First-principles data

## Al substituting for Cu at the coincidence interface of Al-terminated θ-CuAl2(001) with Ta-terminated WC-type TaN(0001), antisite coverage of 1 per 1.08 nm², lattice matching 3:15 (surface cells), θ = 15°, ε(TaN) = 0.1%, -3.7%
DFT (PBEsol) results
remark: not checked against measurements; an idealized interface, with no sites tried inside the TaN
solute segregation energy to the energetically preferred site from a substitutional site in bulk CuAl2 (negative if bound): -0.52 eV

## gas-phase insertion reaction of SiHCl with WO2Cl2 giving WO2(SiHCl2)Cl
CCSD(T)//ωB97X-D3(BJ) results
remark: the same calculation in ωB97M-V missed its lab check on transition metals' reaction enthalpies
molar reaction enthalpy Δ_rH at T = 298 K: -159.8 kJ/mol

## amorphous In-Zn mixed oxide with a molar In-to-Zn ratio of 1:1, Zn atom (bonded to 4 O; 3.45 Å from the defect) at interstitial H (charge -1; as a hydroxyl; nearest metals In at 2.2 Å, Zn at 2.3 Å, Zn at 2.3 Å, Zn at 2.5 Å and Zn at 2.8 Å)
HSE06 on r²SCAN geometries results
remark: such values missed their lab check; a learned potential made the glass; it may ionize in a larger cell; metals trap two of the electrons, and in HSE06 such forms are almost never as stable as charge +1
⁶⁷Zn quadrupolar coupling constant C_Q: 20.6 MHz

## amorphous In-Zn oxide (In:Zn = 1:5), O atom (bonded to 4 Zn; 3.82 Å from the defect) at interstitial H (charge -1; as a hydroxyl; nearest metals Zn at 2.3 Å, Zn at 2.5 Å, Zn at 2.5 Å, Zn at 2.5 Å and In at 2.8 Å)
HSE06 on r²SCAN geometries results
remark: such values missed their lab check; a learned potential made the glass; it may ionize in a larger cell; metals trap two of the electrons, and in HSE06 such forms are almost never as stable as charge +1; includes a lasting rearrangement of the glass
¹⁷O quadrupolar coupling constant C_Q: -2.07 MHz

## diamond cubic Si in Fd-3m, As on Si's site next to S on Si's site, in its lowest form at each charge
DFT (r2SCAN) results
defect relaxation volume for q = 0: 2.3 Å^3
slope of the defect formation energy versus biaxial strain in the (001) plane (tensile positive) for charge state 0: -18 meV/%
strain derivative of the defect formation energy for uniaxial stress along [110] (tensile strain positive), charge state 0, minimum over defect orientations: -50 meV/%
dE_f/dε for uniaxial stress ∥ [110] (ε > 0 in tension, q = 0, max. over orientations): 33 meV/%

## subsurface interstitial F under the Si-terminated Mo3Si(110) surface, the most weakly bound atom of an adsorbed layer of 10.3 F atoms/nm² (7 per cell), with the others left on the surface, most stable site up to 2.15 Å deep
BEEF-vdW on rescaled rev-vdW-DF2 geometries results
remark: the same calculation in rev-vdW-DF2 missed its lab check on pure metals; reference state: metastable, as a structure with another adatom moved lies lower
energy relative to the adsorbed state F*: 4.93 eV

## monoclinic gallium sesquioxide, S substitutional on O paired with a C substitutional on O, charge 0, on the O site with 3 Ga at 1.84 to 1.94 Å, atom: C with 1 S at 1.78 Å and 3 Ga at 1.93 to 1.98 Å, part of the defect
r²SCAN ΔSCF results
remark: such values missed their lab check; less sure, as charge may have moved towards the hole
C 1s XPS chemical shift vs. interstitial C (q = +4): -8.96 eV
final-state relaxation contribution to the C 1s BE shift (reference: C interstitial at charge +4): -1.00 eV

## aqueous-phase [Zr(C3H7NO2)(OH)4(H2O)], distorted octahedral, singlet, ligand bound by 1 carboxyl O, protonated at amine N; ligand, in any protonation state: β-alaninate
B3LYP-D4/C-PCM with no outer waters results
highest harmonic vibrational frequency: 3848 1/cm

## bare monoclinic ZrO2(001), ordered monolayer of the thiol C8H18S (R-SH → RS* + H*, R = octyl, H* on a surface anion)
optB88-vdW on rev-vdW-DF2 geometries results
remark: not checked against measurements; the surface may rebuild to a lower form; a small difference, which magnifies errors; at one density or more, includes a rearrangement of the surface
grafting energy per additional molecule between grafting densities of 2.48 and 3.73 nm⁻² (negative = favourable): -2.4 eV

## clean Ge(100)-p(2×2) with buckled dimers, reaction H2S → SH* + H* (dissociative adsorption), 1.28 nm² surface cell
r²SCAN+rVV10 results
remark: this method missed its lab check on barriers
forward reaction barrier from the adsorbed state: 0.20 eV
apparent barrier referenced to separated reactants: -0.59 eV
reverse activation energy: 0.95 eV

## the gas-phase dissociative ionization e⁻ + MoO2Cl2(AsH3) → MoO2Cl2 + AsH3⁺ + 2 e⁻
CCSD(T)//ωB97X-D3(BJ) results
remark: not checked against measurements; some of this molecule's thresholds have a large triples correction
thermodynamic threshold energy at 0 K: 9.78 eV

## amorphous In-Ga-Zn oxide (In:Ga:Zn = 2:1:2), O atom (of a hydroxyl; neighbours Zn at 1.96 Å (which has 4 O), Zn at 1.96 Å (4 O), Zn at 2.19 Å (5 O); H at 0.978 Å; 0.98 Å from the defect) at interstitial H (charge +1; as a hydroxyl; nearest metals Zn at 2.4 Å, Zn at 2.5 Å, Zn at 2.5 Å, In at 2.6 Å and In at 3.0 Å)
r²SCAN with half a core hole results
remark: such values missed their lab check; a learned potential made the glass; includes a lasting rearrangement of the glass
defect-induced shift of the same atom's O K-edge onset: 2.67 eV
O K-edge NEXAFS centroid shift referenced to the same atom without the defect: 1.55 eV

## SiO2(0001) (α-quartz) bearing 9.7 F nm⁻², etch step (*O)SiF3 + F(g) → *O• + SiF4(g) (F• breaking the last Si-O back bond, from the Si side; once the site has reacted with 1 HF), 1.44 nm² surface cell
transition-state theory on r²SCAN+rVV10 results
remark: this method missed its lab check on barriers; semilocal DFT tends to lower or remove radicals' barriers
log10 of the rate per empty site in s⁻¹ for gas-phase reactant at 1 Torr crossing the barrier at 25 °C: 2.8
log10 of the rate per empty site in s⁻¹ for gas-phase reactant at 1 Torr crossing the barrier at 250 °C: 3.3
log10 of the rate per empty site in s⁻¹ for gas-phase reactant at 1 Torr crossing the barrier at 600 °C: 3.6
log10 k (k in s⁻¹) at 25 °C, starting from the adsorbed state: 8.8

## hafnium zirconate in Pc, H interstitial paired with a C substitutional on O, O site, CN = 2 Hf + 2 Zr, ⟨d⟩ = 2.19 Å, M = 1 μB (q = -2) and 0 μB (q = -3), metastable geometry for q = -2
DFT (r2SCAN) results
remark: one charge is never the lowest (negative U); such barriers missed their lab check, and real ones can be far lower
classical activation energy for electron capture at charge -2, from the CC diagram: 0.47 eV
ΔE_b for e⁻ capture (Marcus), initial charge state -2: 0.48 eV

## gaseous Ru(N2), name: (dinitrogen)ruthenium
binary-encounter-Bethe (BEB) theory on G0W0 levels//ωB97X-D3(BJ) results
remark: not checked against measurements
maximum total EI cross section: 12.0 Å²
peak position of the electron-impact ionization cross section: 70 eV

## divanadium nitride in P-31m, Os diffusing by the vacancy mechanism, substitutional on the V site, paired with a V vacancy, chemical potentials limited by the elemental phases or spontaneous vacancy formation, competing compounds neglected
DFT (r2SCAN) results
remark: this method missed its lab check; diffusion in real samples may be far faster
activation energy of diffusion with equilibrium vacancies, V-rich: 5.17 eV
activation energy of diffusion with equilibrium vacancies, N-rich: 3.53 eV